Relaxed structures from a DFT study of the Ga vacancy at the Ga core of the 90° Shockley partial in GaSb (F-43m)

They can include metastable forms and reference structures, such as a clean host or a free molecule. Learned potentials proposed many of the starting structures, and made any amorphous part.

The defect in the dipole's cell (Ga287Sb288, charge +1), relaxed in r2SCAN:
575
Lattice="21.2393 -21.3152 0.0118 23.7565 21.3152 -0.032 0 0 17.3492" pbc="T T T"
Sb 16.985 -14.642 0.007
Ga 19.496 -13.753 0.008
Sb 11.884 -11.112 0.019
Sb 19.449 -11.091 0.007
Ga 21.959 -10.209 0.004
Sb 21.982 -7.549 0.005
Sb 29.428 -7.549 -0.002
Ga 24.49 -6.658 0.001
Ga 31.921 -6.688 0.019
Ga 9.368 -6.571 0.014
Sb 24.596 -3.996 0
Sb 31.967 -4.038 0.016
Sb 9.357 -3.88 0.017
Ga 4.204 -3.098 0.009
Ga 27.106 -3.095 -0.006
Ga 11.905 -2.914 0
Sb 3.969 -0.428 0.004
Ga 8.956 0.584 0.021
Ga 14.768 0.568 0.002
Sb 22.814 3.099 -0.008
Sb 38.365 3.06 -0.001
Sb 8.346 3.186 -0.007
Ga 17.874 3.985 0.001
Ga 25.349 4.012 -0.007
Ga 40.866 4.014 -0.017
Sb 18.014 6.64 0.005
Sb 33.094 6.594 0.02
Sb 25.488 6.671 -0.004
Ga 20.508 7.537 -0.002
Ga 35.629 7.508 -0.008
Ga 13.14 7.607 -0.009
Ga 28.016 7.555 -0.001
Sb 13.134 10.224 0.001
Sb 20.563 10.193 0.001
Sb 28.076 10.224 -0.005
Ga 15.62 11.069 0.031
Ga 23.054 11.101 -0.009
Ga 30.6 11.117 0.009
Sb 23.04 13.763 -0.014
Sb 30.609 13.8 -0.006
Ga 18.068 14.584 -0.016
Ga 25.537 14.661 -0.017
Sb 25.455 17.323 -0.026
Ga 20.423 18.185 -0.022
Ga 33.067 3.902 0.066
Sb 15.595 13.702 0.07
Ga 34.472 -3.253 0.187
Sb 34.994 -0.675 0.693
Sb 37.64 -0.651 1.912
Ga 13.181 -6.619 2.136
Sb 13.258 -3.945 2.089
Sb 31.085 -0.494 2.12
Sb 16.126 -0.423 2.123
Sb 23.668 -0.447 2.137
Ga 18.696 0.45 2.136
Ga 26.231 0.46 2.087
Ga 42.576 0.473 2.106
Ga 11.951 0.688 2.094
Sb 26.606 3.104 2.148
Sb 11.761 3.304 2.144
Ga 7.06 4.082 2.131
Ga 9.421 7.626 2.117
Sb 21.68 17.292 2.141
Ga 24.153 18.197 2.132
Sb 23.86 20.861 2.098
Sb 18.421 -18.194 2.164
Ga 20.914 -17.296 2.163
Sb 20.773 -14.643 2.168
Sb 28.204 -14.601 2.154
Ga 15.665 -13.802 2.176
Ga 23.267 -13.76 2.162
Sb 15.653 -11.113 2.17
Sb 23.21 -11.103 2.167
Sb 30.63 -11.067 2.156
Ga 33.129 -10.257 2.172
Ga 10.622 -10.188 2.191
Ga 18.177 -10.212 2.177
Ga 25.701 -10.21 2.163
Sb 25.715 -7.555 2.167
Sb 33.117 -7.636 2.171
Sb 10.64 -7.492 2.183
Sb 18.205 -7.536 2.179
Ga 20.733 -6.66 2.174
Ga 28.205 -6.663 2.164
Sb 5.514 -3.952 2.186
Sb 20.839 -3.995 2.173
Sb 28.292 -4.009 2.164
Ga 38.015 -3.266 2.165
Ga 30.789 -3.15 2.187
Ga 15.827 -3.082 2.155
Ga 23.368 -3.1 2.162
Ga 8.036 -3.011 2.196
Ga 5.222 0.475 2.188
Sb 4.639 3.1 2.157
Sb 19.081 3.09 2.162
Ga 36.944 3.85 2.163
Ga 21.597 3.993 2.158
Ga 29.186 3.962 2.156
Ga 14.265 4.093 2.175
Sb 21.739 6.65 2.163
Sb 29.283 6.636 2.158
Sb 36.891 6.557 2.153
Sb 14.328 6.725 2.174
Ga 16.823 7.547 2.178
Ga 31.832 7.491 2.201
Ga 24.243 7.56 2.162
Sb 16.85 10.185 2.19
Sb 24.305 10.222 2.161
Sb 31.866 10.187 2.175
Ga 19.328 11.082 2.169
Ga 26.814 11.119 2.159
Sb 19.302 13.732 2.165
Sb 26.812 13.786 2.153
Ga 21.778 14.637 2.154
Ga 29.326 14.692 2.159
Ga 35.595 -6.801 2.279
Sb 7.882 -0.325 2.318
Sb 34.287 3.006 2.288
Sb 35.567 -4.171 2.377
Ga 33.539 0.444 2.605
Sb 41.279 -0.46 4.22
Ga 29.84 0.447 4.238
Ga 38.693 0.452 4.188
Sb 22.155 -18.207 4.334
Ga 24.627 -17.305 4.337
Sb 16.985 -14.653 4.339
Sb 24.496 -14.656 4.337
Ga 19.498 -13.763 4.337
Ga 26.966 -13.755 4.338
Sb 19.452 -11.1 4.34
Sb 26.911 -11.112 4.338
Ga 14.402 -10.193 4.344
Ga 21.962 -10.216 4.338
Ga 29.387 -10.23 4.329
Sb 21.983 -7.555 4.338
Sb 29.379 -7.601 4.335
Sb 14.421 -7.506 4.336
Ga 31.881 -6.833 4.338
Ga 24.488 -6.661 4.335
Sb 31.879 -4.22 4.332
Sb 24.588 -4.001 4.331
Ga 4.148 -3.116 4.331
Ga 12.048 -3.102 4.293
Ga 19.602 -3.092 4.346
Ga 27.094 -3.105 4.328
Sb 3.833 -0.452 4.277
Sb 12.677 -0.49 4.272
Sb 27.34 -0.45 4.302
Ga 1.307 0.46 4.283
Ga 22.436 0.451 4.323
Sb 15.422 3.121 4.325
Sb 22.821 3.096 4.323
Sb 38.342 3.093 4.311
Sb 8.19 3.252 4.349
Ga 17.915 3.994 4.344
Ga 25.357 3.999 4.316
Ga 40.87 4.002 4.297
Ga 10.611 4.225 4.347
Sb 18.024 6.645 4.346
Sb 25.494 6.663 4.323
Sb 10.635 6.826 4.304
Ga 20.516 7.535 4.334
Ga 35.63 7.488 4.333
Ga 13.131 7.614 4.341
Ga 28.022 7.55 4.322
Sb 13.126 10.237 4.343
Sb 20.561 10.187 4.332
Sb 28.08 10.223 4.323
Ga 23.049 11.094 4.33
Ga 30.606 11.122 4.333
Sb 23.025 13.751 4.323
Sb 30.62 13.81 4.325
Ga 18.067 14.602 4.342
Ga 25.518 14.643 4.316
Sb 25.415 17.301 4.305
Ga 20.433 18.201 4.303
Sb 11.885 -11.128 4.353
Ga 16.956 -6.62 4.352
Ga 9.387 -6.544 4.359
Sb 39.236 -4.065 4.355
Sb 17.041 -3.942 4.367
Sb 9.397 -3.836 4.361
Sb 19.856 -0.437 4.362
Ga 15.165 0.468 4.409
Sb 30.415 3.06 4.354
Sb 33.087 6.582 4.402
Ga 15.626 11.044 4.367
Sb 15.614 13.67 4.406
Ga 34.291 -3.278 4.542
Ga 33.049 3.888 4.463
Ga 8.842 0.7 4.668
Sb 33.792 -0.687 5.067
Ga 11.021 0.697 5.868
Sb 31.133 -0.661 6.257
Sb 37.694 -0.501 6.422
Ga 42.535 0.456 6.401
Sb 11.808 3.185 6.423
Sb 23.851 20.868 6.429
Sb 18.387 -18.208 6.506
Ga 20.887 -17.312 6.509
Sb 20.756 -14.656 6.512
Sb 28.186 -14.601 6.528
Ga 15.717 -13.756 6.515
Ga 23.251 -13.77 6.513
Sb 15.682 -11.085 6.511
Sb 23.197 -11.113 6.512
Sb 30.623 -11.058 6.508
Ga 10.622 -10.202 6.521
Ga 18.2 -10.198 6.511
Ga 25.686 -10.221 6.51
Ga 33.121 -10.236 6.523
Sb 25.697 -7.57 6.509
Sb 33.115 -7.61 6.53
Sb 10.634 -7.509 6.523
Sb 18.223 -7.531 6.511
Ga 20.747 -6.655 6.508
Ga 28.188 -6.701 6.508
Ga 13.17 -6.602 6.524
Sb 28.244 -4.058 6.505
Sb 5.43 -4.023 6.5
Sb 20.854 -3.993 6.508
Sb 13.217 -3.916 6.538
Ga 30.736 -3.262 6.48
Ga 37.98 -3.166 6.505
Ga 7.918 -3.076 6.499
Ga 23.379 -3.099 6.502
Sb 7.33 -0.456 6.51
Sb 23.651 -0.445 6.503
Ga 4.863 0.45 6.516
Ga 26.184 0.475 6.486
Sb 4.59 3.109 6.508
Sb 19.102 3.085 6.513
Sb 26.578 3.115 6.499
Ga 14.289 4.04 6.504
Ga 21.613 3.985 6.499
Ga 29.14 3.995 6.492
Ga 37.055 3.978 6.521
Ga 7.019 4.081 6.536
Sb 21.742 6.645 6.501
Sb 36.96 6.645 6.498
Sb 14.325 6.681 6.495
Sb 29.263 6.658 6.501
Ga 16.814 7.538 6.517
Ga 24.246 7.542 6.495
Ga 31.806 7.525 6.537
Ga 9.407 7.633 6.488
Sb 16.846 10.178 6.535
Sb 24.295 10.201 6.496
Sb 31.854 10.204 6.511
Ga 19.33 11.064 6.502
Ga 26.801 11.085 6.493
Sb 19.31 13.709 6.496
Sb 26.776 13.747 6.486
Ga 21.776 14.644 6.49
Ga 29.281 14.632 6.485
Sb 21.676 17.303 6.479
Ga 24.15 18.204 6.472
Ga 35.604 -6.791 6.579
Sb 35.578 -4.161 6.645
Ga 15.798 -3.025 6.56
Ga 18.643 0.446 6.582
Sb 34.526 3.059 6.631
Sb 16.052 -0.362 6.745
Ga 35.257 0.49 6.934
Sb 10.973 -0.444 8.256
Ga 38.938 0.432 8.546
Ga 30.102 0.452 8.537
Ga 11.701 -3.026 8.584
Sb 27.506 -0.45 8.584
Sb 41.434 -0.463 8.619
Sb 8.27 3.093 8.64
Sb 30.453 3.09 8.632
Ga 10.668 4.122 8.597
Sb 10.638 6.742 8.632
Sb 25.414 17.303 8.646
Sb 22.141 -18.211 8.687
Ga 24.614 -17.308 8.693
Sb 24.501 -14.653 8.687
Sb 16.989 -14.65 8.688
Ga 19.499 -13.759 8.686
Ga 26.969 -13.727 8.697
Sb 11.884 -11.12 8.693
Sb 19.453 -11.096 8.682
Sb 26.928 -11.081 8.686
Ga 14.405 -10.205 8.686
Ga 21.961 -10.211 8.681
Ga 29.412 -10.189 8.683
Sb 14.438 -7.522 8.68
Sb 21.985 -7.549 8.679
Sb 29.427 -7.546 8.682
Ga 9.3 -6.66 8.684
Ga 24.49 -6.655 8.678
Ga 31.921 -6.687 8.691
Ga 16.972 -6.643 8.687
Sb 39.227 -4.094 8.652
Sb 9.213 -3.997 8.673
Sb 17.07 -3.975 8.696
Sb 24.597 -3.993 8.673
Sb 31.97 -4.037 8.688
Ga 4.149 -3.123 8.679
Ga 19.621 -3.108 8.686
Ga 27.106 -3.092 8.669
Sb 3.792 -0.464 8.736
Sb 19.908 -0.456 8.719
Ga 1.254 0.447 8.69
Ga 8.513 0.408 8.68
Ga 22.443 0.452 8.679
Sb 22.815 3.096 8.679
Sb 38.368 3.055 8.676
Sb 15.494 3.225 8.69
Ga 33.066 3.899 8.738
Ga 25.346 4.003 8.673
Ga 40.869 4.007 8.662
Ga 17.971 4.053 8.679
Sb 33.092 6.591 8.694
Sb 18.054 6.687 8.683
Sb 25.48 6.659 8.672
Ga 28.006 7.535 8.674
Ga 35.63 7.501 8.665
Ga 13.123 7.583 8.656
Ga 20.538 7.562 8.672
Sb 13.125 10.206 8.661
Sb 20.571 10.21 8.676
Sb 28.054 10.197 8.669
Ga 15.612 11.061 8.702
Ga 23.058 11.104 8.665
Ga 30.574 11.073 8.682
Sb 15.593 13.697 8.742
Sb 30.552 13.741 8.663
Sb 23.027 13.759 8.661
Ga 18.068 14.581 8.658
Ga 25.518 14.645 8.656
Ga 20.428 18.185 8.654
Ga 34.476 -3.252 8.86
Ga 14.83 0.676 8.978
Sb 35.004 -0.674 9.366
Ga 12.542 0.682 10.003
Sb 37.649 -0.655 10.586
Sb 11.877 3.201 10.72
Sb 28.216 -14.651 10.842
Sb 23.209 -11.103 10.849
Sb 30.634 -11.098 10.838
Ga 33.126 -10.264 10.837
Sb 33.116 -7.642 10.84
Sb 10.636 -7.497 10.845
Sb 25.715 -7.549 10.847
Ga 28.205 -6.658 10.844
Ga 13.156 -6.525 10.801
Sb 28.293 -4.004 10.839
Sb 13.174 -3.816 10.752
Ga 38.017 -3.27 10.841
Ga 23.378 -3.1 10.841
Ga 15.794 -3.027 10.836
Sb 31.086 -0.493 10.788
Sb 23.696 -0.449 10.82
Ga 26.248 0.462 10.765
Ga 42.565 0.468 10.819
Sb 4.64 3.099 10.843
Sb 26.608 3.105 10.828
Ga 36.943 3.848 10.838
Ga 7.097 4.014 10.812
Ga 29.187 3.962 10.834
Ga 14.283 4.186 10.807
Sb 21.74 6.649 10.843
Sb 29.282 6.635 10.835
Sb 36.889 6.556 10.829
Sb 14.347 6.79 10.843
Ga 9.433 7.585 10.817
Ga 16.843 7.579 10.849
Ga 24.241 7.552 10.841
Sb 24.294 10.211 10.838
Sb 31.864 10.183 10.849
Ga 19.337 11.097 10.845
Ga 26.8 11.098 10.836
Sb 19.305 13.743 10.843
Sb 26.783 13.76 10.829
Ga 21.781 14.641 10.834
Ga 29.29 14.648 10.833
Sb 21.679 17.294 10.824
Ga 24.152 18.194 10.823
Sb 23.844 20.857 10.843
Sb 18.412 -18.199 10.855
Ga 20.902 -17.299 10.859
Sb 20.768 -14.646 10.854
Ga 15.664 -13.81 10.855
Ga 23.26 -13.759 10.854
Sb 15.656 -11.122 10.854
Ga 10.624 -10.191 10.862
Ga 18.181 -10.223 10.853
Ga 25.696 -10.202 10.853
Sb 18.215 -7.551 10.856
Ga 20.74 -6.668 10.851
Sb 5.445 -4.005 10.853
Sb 20.853 -4.004 10.854
Ga 30.792 -3.15 10.86
Ga 7.949 -3.094 10.87
Ga 5.062 0.455 10.901
Ga 18.726 0.452 10.913
Sb 19.094 3.096 10.86
Ga 21.602 3.992 10.85
Ga 31.833 7.489 10.877
Sb 16.86 10.209 10.864
Ga 35.595 -6.805 10.952
Sb 7.634 -0.435 10.983
Sb 16.173 -0.389 10.981
Sb 34.285 3.007 10.962
Sb 35.568 -4.174 11.051
Ga 33.54 0.444 11.274
Sb 12.007 -0.207 12.53
Ga 11.92 -2.886 12.929
Sb 41.262 -0.463 12.917
Ga 29.851 0.448 12.914
Ga 38.679 0.45 12.872
Sb 22.17 -18.208 13.024
Ga 24.648 -17.311 13.022
Sb 16.981 -14.658 13.019
Sb 24.508 -14.661 13.02
Ga 19.493 -13.766 13.018
Ga 26.985 -13.773 13.013
Sb 11.882 -11.121 13.028
Sb 19.452 -11.105 13.018
Sb 26.92 -11.125 13.012
Ga 14.392 -10.169 13.006
Ga 21.96 -10.219 13.016
Ga 29.395 -10.24 13.004
Sb 21.987 -7.56 13.015
Sb 29.382 -7.609 13.008
Sb 14.408 -7.472 12.985
Ga 31.883 -6.839 13.011
Ga 24.489 -6.658 13.013
Ga 9.375 -6.575 13.017
Ga 16.956 -6.63 13.016
Sb 31.88 -4.224 13.005
Sb 39.235 -4.065 13.035
Sb 17.035 -3.962 13.011
Sb 24.596 -4.001 13.008
Sb 9.369 -3.884 13.004
Ga 4.163 -3.125 13.03
Ga 19.601 -3.104 13.015
Ga 27.1 -3.101 13.005
Sb 27.355 -0.448 12.978
Ga 1.334 0.46 13.026
Ga 22.496 0.451 13.018
Ga 9.181 0.574 12.967
Ga 14.71 0.561 13.043
Sb 8.378 3.147 12.961
Sb 22.827 3.1 13.013
Sb 30.419 3.062 13.03
Sb 38.334 3.092 12.991
Sb 15.342 3.176 13
Ga 17.862 3.989 13.011
Ga 25.361 4.002 13.001
Ga 40.861 3.998 12.981
Ga 10.816 4.092 13.023
Sb 18.013 6.645 13.019
Sb 10.69 6.725 12.964
Sb 25.494 6.664 13.003
Ga 20.506 7.533 13.008
Ga 28.021 7.549 13
Ga 35.629 7.494 13.008
Ga 13.134 7.643 13.013
Sb 20.56 10.187 13.009
Sb 28.077 10.22 13
Sb 13.124 10.258 13.015
Ga 15.628 11.049 13.043
Ga 23.048 11.094 13.008
Ga 30.6 11.114 13.008
Sb 23.028 13.752 13.004
Sb 30.609 13.798 12.995
Ga 18.068 14.604 13.022
Ga 25.522 14.643 13.001
Sb 25.425 17.3 12.993
Ga 20.432 18.201 12.988
Sb 3.873 -0.461 13.063
Sb 19.94 -0.455 13.061
Ga 33.05 3.891 13.139
Sb 33.087 6.586 13.079
Sb 15.615 13.674 13.083
Ga 34.291 -3.28 13.216
Sb 33.791 -0.688 13.737
Sb 31.136 -0.665 14.933
Sb 13.168 -3.839 15.144
Sb 37.676 -0.503 15.1
Sb 7.857 -0.382 15.143
Ga 42.531 0.459 15.091
Sb 11.838 2.9 15.125
Ga 7.138 4.013 15.14
Ga 14.135 4.108 15.148
Ga 9.457 7.594 15.131
Sb 23.85 20.867 15.133
Sb 18.391 -18.205 15.184
Ga 20.892 -17.31 15.185
Sb 20.758 -14.654 15.189
Sb 28.241 -14.649 15.17
Ga 23.254 -13.771 15.185
Ga 15.71 -13.749 15.184
Sb 15.676 -11.078 15.171
Sb 23.2 -11.114 15.186
Sb 30.641 -11.087 15.169
Ga 10.625 -10.186 15.199
Ga 18.197 -10.201 15.183
Ga 25.689 -10.222 15.176
Ga 33.126 -10.234 15.203
Sb 25.699 -7.572 15.181
Sb 33.114 -7.61 15.208
Sb 10.641 -7.489 15.191
Sb 18.223 -7.538 15.177
Ga 20.747 -6.663 15.181
Ga 28.189 -6.702 15.178
Ga 13.158 -6.538 15.157
Sb 28.246 -4.059 15.179
Sb 5.505 -3.975 15.188
Sb 20.857 -4.004 15.175
Ga 30.738 -3.266 15.154
Ga 37.973 -3.167 15.182
Ga 8.03 -3.062 15.181
Ga 15.761 -3.061 15.177
Ga 23.384 -3.103 15.177
Sb 23.695 -0.452 15.187
Sb 15.985 -0.395 15.19
Ga 5.21 0.466 15.168
Ga 18.615 0.454 15.185
Ga 26.215 0.478 15.168
Sb 4.682 3.098 15.161
Sb 19.061 3.089 15.178
Sb 26.589 3.119 15.177
Ga 21.587 3.988 15.176
Ga 29.148 4.001 15.17
Ga 37.048 3.982 15.197
Sb 21.735 6.648 15.177
Sb 36.956 6.648 15.174
Sb 14.324 6.727 15.171
Sb 29.269 6.664 15.178
Ga 16.814 7.549 15.19
Ga 24.244 7.55 15.172
Ga 31.811 7.534 15.215
Sb 16.85 10.187 15.212
Sb 24.304 10.212 15.173
Sb 31.859 10.216 15.187
Ga 19.332 11.069 15.178
Ga 26.814 11.106 15.171
Sb 19.314 13.714 15.175
Sb 26.809 13.773 15.166
Ga 21.78 14.647 15.169
Ga 29.323 14.671 15.167
Sb 21.684 17.305 15.16
Ga 24.16 18.204 15.159
Ga 35.603 -6.792 15.256
Sb 35.573 -4.162 15.321
Sb 34.522 3.061 15.307
Ga 35.244 0.49 15.611
Sb 11.87 -0.229 17.033
Ga 38.92 0.435 17.218
Ga 30.111 0.451 17.216
Ga 10.778 4.15 17.169
Sb 22.178 -18.208 17.342
Ga 24.658 -17.315 17.336
Sb 24.52 -14.658 17.345
Ga 26.99 -13.739 17.324
Sb 26.937 -11.09 17.34
Ga 14.404 -10.195 17.341
Ga 29.418 -10.192 17.333
Sb 14.431 -7.513 17.312
Ga 16.968 -6.644 17.345
Sb 39.224 -4.093 17.327
Sb 17.061 -3.977 17.327
Ga 19.614 -3.112 17.339
Sb 19.897 -0.459 17.323
Sb 27.517 -0.453 17.268
Sb 41.409 -0.467 17.289
Ga 1.366 0.458 17.327
Ga 22.439 0.454 17.325
Sb 30.457 3.09 17.308
Sb 15.341 3.18 17.314
Sb 10.667 6.763 17.315
